Simulation summary

[PET-OMat-S (machine-learned potential)] GeMn₃ [Pm3̄m, No. 221]: volume = 12 Å^3/atom
[vdW-DF-C09] CoFe₇Ni₅Pd [P4mm, No. 99]: DOS within ~0.4 eV of EF = 0.925 states/eV per atom, spin polarisation near the Fermi level = -28.04 %, largest atomic spin magnetic moment = 2.632 μ_B
[PET-OMat-S (machine-learned potential)] NbP₂V [P3m1, No. 156], at 6 GPa: volume = 18 Å^3/atom
[rev-vdW-DF2] FH₃Na₄ [Pm3̄m, No. 221], +1% [110] uniaxial strain, lateral dimensions fixed: strain-induced change in total energy = 0.251 meV per atom, stress along the uniaxial loading direction (positive for tension) = 0.577 GPa